crystal; case; theory; remark; result
nonpolar o-phase (Pbcn) Hf0.5Zr0.5O2 (110) film with 3 layers of metal ions and vacuum on both sides; bare slab with cations ordered in alternating Hf and Zr planes, Miller indices for a 5.0 × 5.7 × 5.2 Å cell; PBEsol on r2SCAN+rVV10 geometries; not checked against measurements; "surface energy per unit area (mean of both faces) 1.39 J/m²; relative energy ΔE referenced to monoclinic P21/c bulk 716.1 meV per cation; total energy of the corresponding bulk phase relative to the bulk m-phase (P21/c) 146.6 meV per cation; absolute value of the vacuum-level discontinuity across the film 0.00 eV"
gas-phase dissociation ZrCp(NH2)3⁺ → Zr(NH2)3⁺ + Cp; -; ωB97M-V//ωB97X-D3(BJ); not checked against measurements; ΔE of dissociation at 0 K 2.05 eV
individual S atom on a suspended, defect-free hexagonal bilayer SiO2 membrane; -; RPBE-D3(0) on r2SCAN+rVV10 geometries; barely checked against measurements; E_ads at the preferred site (vs. isolated atom, > 0 if bound) 0.06 eV
the aqueous cleavage of the Nb-N bond of NbO(OH)2-NHNbO(OH)2 (a cluster model of the oxidised surface of a nitride of Nb) by HF with H3O⁺; 3 further explicit waters, etchant at 1 mol/L, its parts already together, a path on which the metal first binds the new group; PBE0-D3(BJ)/SMD//B3LYP-D4; "this method missed its lab check; includes the metal's uptake of water; the metal may hold too few waters; forms with a further bridge, which can be much lower, were left out"; "Gibbs free energy of association of the separated reactants into the reactant complex at 25 °C -60.6 kJ/mol; Gibbs free energy difference ΔG at 25 °C of transition state 1 (Nb-F formation accompanied by H transfer) with respect to the sum of the isolated reactants -44.6 kJ/mol; ΔG(INT) relative to isolated reactants (bond unbroken, new metal-bound group other than H₂O, T = 25 °C) -97.3 kJ/mol; free energy of the second transition state (Nb–N bond breaking) relative to the isolated reactants at 25 °C -57.0 kJ/mol; Gibbs energy ΔG of the post-reactive complex relative to the reactants at infinite separation (25 °C) -154.3 kJ/mol"
AlI* on Al/Rh-terminated RhAl(110); -; r2SCAN+rVV10//rev-vdW-DF2; the same calculation in rev-vdW-DF2 missed its lab check; "energy of adsorption (negative = exothermic) -3.62 eV; formation energy referenced to solid Al and gas-phase HI and H2 -2.77 eV"
amorphous Si3N4 with 4.3×10¹⁴ cm⁻² NH2 and 4.3×10¹⁴ cm⁻² NH; "reaction CHO2* + H2 → HCOOH + H* at a full inhibitor layer of HCOOH (bound by HCOOH + NH2* → CHO2* + NH3; 4.3 per nm²), in-plane cell area 1.16 nm²"; ωB97M-V//r2SCAN+rVV10; "r2SCAN+rVV10 missed its lab check on layers' densities and losses; its edge-sharing tetrahedra may be unusually reactive; one patch of a glass that a learned potential made; the slab has a lower form"; "activation barrier relative to the adsorbed state 2.22 eV; ΔE_TS (vs. separated reactants) 2.09 eV; reaction energy from the separated reactants to the adsorbed products 0.82 eV; ΔE_rxn (separated reactants → separated products) 1.03 eV; desorption energy of the gaseous by-product 0.22 eV"
NH3 on GaN(10-10) where each outermost Ga holds one NH2 and each outermost N holds one H; 1.01 intact molecules per nm²; r2SCAN+rVV10; -; "net Bader charge of the adsorbate -0.01 e; adsorption-induced vacuum level shift -0.19 eV"
clean Ru(0001); "tricarbonyl(2,3-dimethylbutadiene)ruthenium adsorbed on a full inhibitor layer of butylphosphonic acid (bound by BuPO3H2 → PC4H10O3* + ½ H2; 5.7 per nm²), less one molecule per cell,, in-plane cell area 1.57 nm²"; r2SCAN+rVV10; the reference layer relaxed to a lower form; "shortest H(molecule)–H(inhibitor) distance 2.07 Å; height of the precursor's Ru relative to the undisturbed layer's topmost non-H atom 1.8 Å; total Bader charge of the adsorbed molecule -0.01 e"